| Formula | Space group | Method | Result |
|---|---|---|---|
| Hg3HfTe2F6 | P-3m1 | r2SCAN+rVV10 shifted to the HSE06 gap | refractive index extrapolated to infinite wavelength 2.29; high-frequency dielectric constant 5.25; RI at 589 nm 2.47; static electronic birefringence 0.117; 589 nm birefringence 0.142; Vd 9.2 |
| YScSn | I4/mmm | DFT-r2SCAN | saturation magnetization 0.13 T; DOS spin polarization at EF 60 % |
| NaRuO4 | I41/a | DFT-r2SCAN | antiferromagnetic ordering temperature 54 K; T_ord (mean field) 87 K; Weiss constant θ -88 K; energy span of the magnon dispersion 64 meV; spin-wave velocity along the fastest direction 28 km s⁻¹; lowest magnon velocity 14 km s⁻¹ |
| ZrPdAgAl | F-43m | DFT-r2SCAN | Zr 4d PDOS at EF (states/eV/Zr atom) 0.77; Pd 4d PDOS at EF (states/eV/Pd atom) 0.18; Ag 4d PDOS at EF (states/eV/Ag atom) 0.086; Al 3p PDOS at EF (states/eV/Al atom) 0.29 |